Calculated properties

H at the asymmetric 31° grain boundary (-5 -3 4)/(-3 2 1) in θ-CuAl2, lowest-lying configuration found, 3.63 solute atoms nm⁻² by DFT (PBEsol) (remark: not checked against measurements) => avg. per-solute segregation energy (ref. ground-state site in bulk CuAl$_{2}$, negative = attractive) -0.17 eV